Simulation summary

According to EAM (force field), PdCo in Cmmm (+2% strain applied along the [001] axis) has an energy relative to the unstrained cell of 1.458 meV/atom and a uniaxial stress, positive in tension of 1.841 GPa.

According to PET-OMAD-S (machine-learned potential), β-Ge₃N₄ (biaxially strained by -3.6% in the (0001) plane) has an energy relative to the unstrained cell of 40.83 meV/atom and a mean in-plane stress, positive in tension of -14.98 GPa.

At the rigid-ion Morse (force field) level, SnSiO₄ in Pmn2₁ (biaxially strained by +1.5% in the (100) plane) shows an energy relative to the unstrained cell of 6.369 meV/atom and a mean in-plane stress, positive in tension of 6.579 GPa.

At the DFT (LDA) level, Sb₄S₃Te₃ in C2/m (uniaxial [001] strain of +2.4%, laterally clamped) shows an energy relative to the unstrained cell of 3.725 meV/atom and a uniaxial stress, positive in tension of 1.746 GPa.

At the DFT-PBE level, wurtzite CuCl in P6₃mc (+1% equibiaxial strain in (0001), other strain components zero) shows an energy relative to the unstrained cell of 0.848 meV/atom and a mean in-plane stress, positive in tension of 0.981 GPa.

At the DFT (LDA) level, NbTaC in P3̄m1 (biaxially strained by +0.75% in the (112̄0) plane) shows an energy relative to the unstrained cell of 2.305 meV/atom and a mean in-plane stress, positive in tension of 3.779 GPa.

At the DFT-PBE level, hexagonal WN in P6̄m2 (+1.6% equibiaxial strain in (0001), other strain components zero) (remark: doubtful) shows an energy relative to the unstrained cell of 13.42 meV/atom.

According to MACE-MPA-0 (machine-learned potential), NbVO₄ in Cmmm (uniaxial [100] strain of -4.5%, laterally clamped) has an energy relative to the unstrained cell of 32.72 meV/atom and a uniaxial stress, positive in tension of -21.30 GPa.

At the PET-OMat-S (machine-learned potential) level, CoMnC₂O₆ in R3̄ (biaxially strained by -1.5% in the (0001) plane) shows an energy relative to the unstrained cell of 3.474 meV/atom and a mean in-plane stress, positive in tension of -3.732 GPa.

At the DFT-PBEsol level, HfGeW2O10 in Pmm2 (-3% biaxial strain in the (001) plane) (remark: doubtful) shows an energy relative to the unstrained cell of 33.12 meV/atom.

According to MACE-MPA-0 (machine-learned potential), Al₂SiO₅ in Pnnm (-2.25% equibiaxial strain in (001), other strain components zero) has an energy relative to the unstrained cell of 11.22 meV/atom and a mean in-plane stress, positive in tension of -7.642 GPa.

According to DFT-PBEsol, Sn₂CuPt in P3̄m1 (biaxially strained by +1.6% in the (0001) plane) (remark: doubtful) has an energy relative to the unstrained cell of 4.922 meV/atom.

At the DFT-r2SCAN level, ZnCdO₂ in P3m1 (biaxially strained by -1% in the (0001) plane) shows an energy relative to the unstrained cell of 1.253 meV/atom and a mean in-plane stress, positive in tension of -1.475 GPa.

According to DFT-PBE, Ba2TiSnO6 in Fm-3m (+1.5% biaxial strain in the (110) plane) has an energy relative to the unstrained cell of 5.530 meV/atom and a mean in-plane stress, positive in tension of 4.366 GPa.

At the PET-OMat-S (machine-learned potential) level, tetragonal WO₃ in P4/nmm (+1.5% strain applied along the [001] axis) (remark: doubtful) shows an energy relative to the unstrained cell of 2.263 meV/atom and a uniaxial stress, positive in tension of 2.875 GPa.

According to PET-OMat-S (machine-learned potential), NiMnFe in Fmm2 (uniaxial [100] strain of +2%, laterally clamped) has an energy relative to the unstrained cell of 1.919 meV/atom and a uniaxial stress, positive in tension of 2.690 GPa.